compound	space group	system	functional	atomic magnetic moment of zirconium [μB]	V$_{rel}$ [Å³]	shortest zirconium-carbon distance [angstrom]	shortest zirconium-aluminum distance [angstrom]
V2AlC	P63/mmc	Zr on V's site	DFT (r2SCAN)	0	10.5	2.19	2.75